Simulation summary

crystal & symmetry & theory & result \\
\hline
BiCa2NbO6 & Cmc21, orthorhombic & r²SCAN & nearest-neighbour Nb–O distance 1.84 Å; nearest-neighbour Bi–O distance 2.22 Å; nearest-neighbour Ca–O distance 2.32 Å \\
C13H17NOS & P-1 & r2SCAN+rVV10 shifted to the HSE06 gap & long-wavelength refractive index 1.75; high-frequency relative permittivity 3.06; 589 nm refractive index 1.79; birefringence in the long-wavelength limit 0.143; birefringence Δn at 589 nm 0.164; Abbe number 24 \\
AgAu5Sb6 & C2/m, monoclinic & r²SCAN & mean Bader charge on silver atoms -0.08 e; mean Bader charge on gold atoms -0.57 e; mean Bader charge on antimony atoms 0.49 e \\
Ca2Ga2MgPd5 & P4/mbm, tetragonal & r²SCAN & average Bader volume of Ca 13.0 Å³; average Bader volume of Mg 6.5 Å³; average Bader volume of Pd 23.8 Å³; average Bader volume of Ga 13.9 Å³ \\
Al3CoMn2 & P4/mmm, tetragonal & r²SCAN & magnetization M 0.0 μB/atom \\
Ca2Ag2Au15 & R-3m & r²SCAN & heat of formation -0.3 eV atom⁻¹ \\
AuScZn11 & C2/m, monoclinic & r²SCAN & elastic modulus c11 153 GPa; elastic modulus c12 71.9 GPa; elastic modulus c13 73.2 GPa; elastic modulus c22 160 GPa; elastic modulus c23 78.0 GPa; elastic modulus c33 163 GPa \\
C8H7BrN2 & P21/c, monoclinic & r2SCAN+rVV10 shifted to the HSE06 gap & refractive index at 589 nm in a direction 8° from the a axis 1.71; index of refraction at 589 nm almost perpendicular to the ab-plane 1.92; refractive index n_b at 589 nm 2.11 \\
Sc4Rh2CuZn & R-3m & r²SCAN & heat of formation -0.7 eV atom⁻¹ \\
Ca2MgSi2 & P4/mbm, tetragonal & r²SCAN & average Bader volume of Ca 14.8 Å³; average Bader volume of Mg 13.6 Å³; average Bader volume of Si 37.1 Å³ \\
BiCl6NiTl & P312, trigonal & r2SCAN+U+rVV10 & theoretical minimum vertical gap between the valence and conduction bands 2.87 eV; theoretical E_g (with SOC) 2.66 eV \\
β-TiFeH & Pmma & r²SCAN & Ti local moment -0.50 Bohr magnetons; Fe local moment 1.61 Bohr magnetons \\
F8HgLi2Na & P2/m, monoclinic & r²SCAN & EFG V_zz (Na) -1.21 ×10²¹ V/m²; (V_xx − V_yy)/V_zz at the Na site 0.83; abs(C_Q) for Na 3.05 MHz; highest NQR transition frequency for Na 1.69 MHz; EFG V_zz (Li) 0.077 ×10²¹ V/m²; (V_xx − V_yy)/V_zz at the Li site 0.01 \\
Ti2Rh2Au & P4/mbm & r²SCAN & shear modulus of elasticity 60.1 GPa; modulus of elasticity 163 GPa; negative ratio of transverse to axial strain 0.36; crystal density 10.6 g/cm3; bulk modulus (K) 188 GPa; universal anisotropy factor A_U 0.54 \\
FrLiS2Zn & I-4m2, tetragonal & r²SCAN & E above hull 0.0 meV/atom; crystal density 4.99 g/cm3; energy of formation including the spin-orbit interaction -1.304 eV atom⁻¹ \\
ordered Hg0.5Cd0.5Se & Cm, monoclinic & r2SCAN+rVV10 & mercury 5d occupation number per atom 10; band center ε_5d − E_VBM of occupied Hg states -6.44 eV; cadmium 4d occupation number per atom 10; band center ε_4d − E_VBM of occupied Cd states -8.12 eV; selenium 4p occupation number per atom 5.1; band center ε_4p − E_VBM of occupied Se states -2.28 eV \\